With DFT-HSE06, we obtain for YScN2 (P4/mmm) a calculated direct band gap of 0.99 eV and a calculated band gap with SOC of 0.96 eV.

With DFT-HSE06, we obtain for ScIn3S6 (R3) a calculated direct band gap of 2.43 eV and a calculated band gap with SOC of 2.30 eV.

With DFT-HSE06, we obtain for Cu6GaO8Cl (Fm-3m) a calculated direct band gap of 0.61 eV.

With DFT-HSE06, we obtain for Ca11Mn2N10 (Cm) a calculated direct band gap of 1.53 eV.

With DFT-HSE06, we obtain for Rb5OsO6 (C2/m) a calculated direct band gap of 1.39 eV.

Calculations on C12H10CuN6O3 (P-1) with r2SCAN+rVV10 yield a calculated direct band gap of 1.62 eV.

Calculations on Rb3CeAc2Te6 (C2/m) with DFT-HSE06 yield a calculated direct band gap of 2.73 eV.

With DFT-HSE06, we obtain for Ti2CoRhBi2 (Pm) a calculated direct band gap of 1.04 eV, a calculated band gap with SOC of 0.89 eV and a calculated direct band gap with SOC of 0.99 eV.

With DFT-HSE06, we obtain for Sr2ScReO6 (P21/c) a calculated direct band gap of 1.34 eV.

With DFT-HSE06, we obtain for KNa2IrCl6 (R3) a calculated direct band gap of 3.81 eV, a calculated band gap with SOC of 3.64 eV and a calculated direct band gap with SOC of 3.65 eV.

With DFT-HSE06, we obtain for Cd3O2(SO4) (P-1) a calculated direct band gap of 3.29 eV and a calculated band gap with SOC of 3.15 eV.

Calculations on Y5Os2O12 (C2/m) with DFT-r2SCAN yield a calculated direct band gap of 0.56 eV and a calculated band gap with SOC of 0.46 eV.

With DFT-HSE06, we obtain for Mg2ZnS3 (Cc) a calculated direct band gap of 4.10 eV and a calculated band gap with SOC of 4.08 eV.

With DFT-HSE06, we obtain for LiCdNbO4 (Cmcm) a calculated direct band gap of 5.38 eV and a calculated band gap with SOC of 5.04 eV.

With DFT-HSE06, we obtain for Sr3Ti2MoO9 (C2/m) a calculated direct band gap of 0.68 eV.

Calculations on Cs4OI2 (I4/mmm) with DFT-HSE06 yield a calculated direct band gap of 2.03 eV, a calculated band gap with SOC of 2.02 eV and a calculated direct band gap with SOC of 2.02 eV.